Simulation summary

ruthenium (Ru) in P63/mmc, Mo_Ru-H_i pair, separated by 3.31 Å, 3 host atoms adjacent to both, 6 Ru around H, 96-site supercell by RPBE on rescaled r2SCAN geometries (remark: not checked against measurements) => binding energy (positive if they attract) 0.018 eV
Ta(NtBu)(NEt2)3 adsorbed on fluorinated rutile TiO2(110), with 5.2 terminal F and 5.2 bridging F per nm², coverage 0.65 per nm², intact by rev-vdW-DF2//r2SCAN+rVV10 (remark: not checked against measurements; its spin isn't that in which it was relaxed; the gap nearly closes, so it's sensitive to the cell and method; depends on the slab's thickness; the surface is metastable, as it has a lower form) => adsorption energy (negative if bound) -1.71 eV
amorphous indium gallium oxide with an atomic In:Ga ratio of 1:2, O atom (bonded to 1 In and 2 Ga; 2.91 Å from the defect) (the lower in coupling of 2 such) at an O vacancy (charge 0; the missing O was bonded to 1 In and 2 Ga; nearest metals Ga at 1.5 Å, In at 1.5 Å, Ga at 2.5 Å, Ga at 3.3 Å and In at 3.4 Å) by HSE06 on r2SCAN geometries (remark: such values missed their lab check; a learned potential made the glass) => quadrupole coupling C_Q of ¹⁷O -4.50 MHz
the gas-phase ion-pair formation e⁻ + VCl3(OSiMe3) → VCl2(OSiMe3)⁺ + Cl⁻ + e⁻ by PBE0-D3(BJ)//ωB97X-D3(BJ) (remark: not checked against measurements) => thermochemical threshold energy at 0 K 7.80 eV